Calculated properties

At the r2SCAN level, B2 ruthenium aluminide(110) surface (space group Pm$\bar{3}$m) (6.4 Å film) (remark: doubtful: it includes the strain energy of another functional's geometry) shows a surface energy of 2.43 J/m².
At the EAM (force field) level, the (0001) surface of α-Ti (space group P63/mmc) (9.2 Å film) shows a surface energy of 1.28 J/m². Measurements on Ti (P63/mmc) find a mean surface energy of 1.7 J/m².
According to PBE, the (110) surface of Cr (space group Im-3m) (16.1 Å film) (remark: doubtful) has a surface energy of 3.25 J/m². In the lab, Cr (Im-3m) shows a mean surface energy of 2.3 J/m² (solid at melting point).
According to PBE, NaTmO$_2$(001) surface (space group I4$_1$/amd) (5.1 Å film) has a surface energy of 0.68 J/m².
According to PET-OMAD-S (machine-learned potential), TiPtSiGe(100) surface (space group Pmn2$_1$) (7.3 Å film) has a surface energy of 1.60 J/m².
At the SevenNet-0 (machine-learned potential) level, ordered Ta$_{0.5}$Nb$_{0.5}$N(11$\bar{2}$0) surface (space group P$\bar{6}$m2) (7.3 Å film) shows a surface energy of 2.07 J/m².
According to PBE, ordered W$_{0.5}$Mo$_{0.5}$GeSi(010) surface (space group Amm2) (9.3 Å film) has a surface energy of 1.87 J/m².
According to LAK, ordered AlAs$_{0.5}$Sb$_{0.5}$(11$\bar{2}$0) surface (space group R3m) (10.6 Å film) (remark: doubtful: it includes the strain energy of another functional's geometry) has a surface energy of 0.69 J/m².
According to PBE, MoCrC$_2$(10$\bar{1}$0) surface (space group P$\bar{3}$m1) (4.9 Å film) (remark: doubtful: it includes the strain energy of another functional's geometry) has a surface energy of 2.21 J/m².
At the MACE-MPA-0 (machine-learned potential) level, L10 CoPt(101) surface (space group P4/mmm) (8.7 Å film) shows a surface energy of 1.82 J/m².
According to vdW-DF-cx, ordered W$_{0.5}$Mo$_{0.5}$(100) surface (space group C2/m) (13.3 Å film) (remark: doubtful: it includes the strain energy of another functional's geometry) has a surface energy of 3.61 J/m².
According to PBEsol, w-aluminum nitride(11$\bar{2}$0) surface (7.8 Å film) (remark: doubtful: it includes the strain energy of another functional's geometry) has a surface energy of 2.38 J/m².
According to r2SCAN, SrZn$_2$N$_2$(11$\bar{2}$0) surface (space group P$\bar{3}$m1) (3.6 Å film) has a surface energy of 1.11 J/m².
According to PET-OMat-S (machine-learned potential), FeB-type manganese monoboride(001) surface (4.1 Å film) has a surface energy of 3.10 J/m².
At the LDA level, the (001) surface of YbTe (space group Fm-3m) (15.6 Å film) (remark: doubtful: it includes the strain energy of another functional's geometry) shows a surface energy of 0.53 J/m².
At the SevenNet-0 (machine-learned potential) level, the (110) surface of CsCl-type LiAg (space group Pm-3m) (4.4 Å film) shows a surface energy of 0.56 J/m².
According to TPSS, the (010) surface of In2Ga2AlP5 (space group Imm2) (4.0 Å film) (remark: doubtful: it includes the strain energy of another functional's geometry) has a surface energy of 0.54 J/m².
At the MACE-MPA-0 (machine-learned potential) level, nickel monoaluminide(11$\bar{2}$0) surface (space group R$\bar{3}$m) (8.2 Å film) shows a surface energy of 1.63 J/m².
According to PBE, OsPtO$_4$(010) surface (space group Cmmm) (6.4 Å film) has a surface energy of 0.62 J/m².
According to PBEsol, LuIn$_3$(111) surface (space group Pm$\bar{3}$m) (10.4 Å film) has a surface energy of 0.82 J/m².
At the CHGNet 0.3.0 (machine-learned potential) level, cobalt aluminide(010) surface (space group C2/m) (3.9 Å film) shows a surface energy of 1.71 J/m².
At the MACE-MPA-0 (machine-learned potential) level, YAuPb(110) surface (space group F$\bar{4}$3m) (11.9 Å film) shows a surface energy of 0.85 J/m².
At the SevenNet-l3i5 (machine-learned potential) level, Zr$_4$TaC$_5$(110) surface (space group I4/mmm) (4.6 Å film) shows a surface energy of 1.59 J/m².
At the WC level, NiCu$_2$(100) surface (space group Immm) (6.2 Å film) (remark: doubtful: it includes the strain energy of another functional's geometry) shows a surface energy of 2.18 J/m².